Computed values

Cu2CdGeS3Te [#8], (010) surface, 15.8 Å film by DFT-r2SCAN → surface formation energy 0.49 J/m2
PtBiS [#198], (001) surface, 6.3 Å film by DFT-PBEsol → surface formation energy 0.50 J/m2
Pt, (001) surface, 9.8 Å film by r2SCAN+SOC → surface formation energy 2.08 J/m2 [observed: Pt (Fm-3m): mean surface energy = 2.28 J/m² (at the melting point)]
BeZnS2 [#33], (100) surface, 15.5 Å film by DFT (LDA) (remark: doubtful: it includes the strain energy of another functional's geometry) → surface formation energy 0.66 J/m2
AgZn2GaS4 [#121], (100) surface, 8.2 Å film by DFT-r2SCAN → surface formation energy 0.79 J/m2
TaIr2Ga [#139], (100) surface, 4.0 Å film by DFT-r2SCAN → surface formation energy 2.61 J/m2
Nb4W3 [#8], (010) surface, 6.4 Å film by PET-OMAD-S (machine-learned potential) → surface formation energy 3.20 J/m2
MgPb4S2Se3 [#160], (11-20) surface, 6.2 Å film by DFT-r2SCAN (remark: doubtful: the cells may differ in a second way, such as a distortion that only some of them made, so their differences needn't come from the stated change) → surface formation energy 0.51 J/m2
Yb2OS2 [#14], (010) surface, 10.0 Å film by DFT-PBEsol → surface formation energy 1.26 J/m2
Nb6Mo5Mn [#71], (001) surface, 20.2 Å film by DFT-r2SCAN → surface formation energy 2.76 J/m2
ZrNb2N [#129], (100) surface, 9.8 Å film by MACE-MPA-0 (machine-learned potential) → surface formation energy 2.19 J/m2
hexagonal VSi2, (11-20) surface, 9.8 Å film by PET-OMat-S (machine-learned potential) → surface formation energy 2.10 J/m2